Task: estimate the MACE-MPA-0 (machine-learned potential) result for TaTi2C2Si [P3m1].
Answer: K0 212 GPa

Q: What does DFT-PBE give for a sheet of TiSeTe (+2% uniaxial strain along a shortest lattice vector) (remark: doubtful)?
A: The WF is 5.02 eV.

Task: estimate the DFT-PBE result for Bi2Sn3 [P-3m1, #164] (in the Pb3Bi2 lattice) (remark: doubtful).
Answer: electronic density of states near the Fermi level (within about 0.2 eV) 0.449 states/eV per atom

Task: estimate the DFT-r2SCAN result for HgI4Na2 [I-4, #82] ((001)-plane biaxial strain: +1%).
Answer: unit cell dimension a 6.867 Å, c 13.02 Å, density 4.080 g cm⁻³, mean NN distance 2.909 Å, shortest center-to-vertex distance in the Na coordination polyhedron 3.064 Å and longest center-to-vertex distance in the Na coordination polyhedron 3.093 Å